Computed values

Compound & System & Theory & Remark & Result \\
\hline
amorphous In-Ga-Zn oxide (In:Ga:Zn = 3:1:2) & Zn atom (bonded to 5 O at 1.94 to 2.39 Å), defect-free, quenched sample 1 & r2SCAN meta-GGA & such values missed their lab check; a learned potential made the glass & quadrupole coupling C_Q of ⁶⁷Zn -14.4 MHz; field-gradient asymmetry η 0.84 \\
amorphous indium gallium zinc oxide with an atomic ratio of In:Ga:Zn = 5:1:6 & Zn atom (bonded to 4 O; 3.50 Å from the defect) at an O vacancy (charge 0; the missing O was bonded to 2 In and 2 Zn; nearest metals Zn at 2.1 Å, In at 2.3 Å, Zn at 2.3 Å, In at 2.5 Å and Zn at 2.9 Å) & LAK on r2SCAN geometries & such values missed their lab check; a learned potential made the glass; it may ionize in a larger cell & quadrupole coupling C_Q of ⁶⁷Zn 24.1 MHz \\